At the transition-state theory on rev-vdW-DF2//r2SCAN+rVV10 (no better than guessing on published processes) level, the initial uptake of trichloro(cyclopentadienyl)hafnium with no inhibitor on pristine TiN(100) against an amorphous SiO₂ surface carrying 4.1 OH groups per nm² (precursor partial pressure 10 Pa) (remark: this method missed its lab check on sticking probabilities; first steps on ideal surfaces, not a film's selectivity; one patch of a glass that a learned potential made; the slab has a lower form; this approach missed its lab check on selectivity; uptake on SiO2 may be too low; uptake on TiN(100) may be too high) shows a log₁₀ of the uptake-rate ratio of TiN(100) to SiO₂ at 150 °C of 2.3 and a log₁₀ of the uptake-rate ratio of TiN(100) to SiO₂ at 250 °C of 3.1.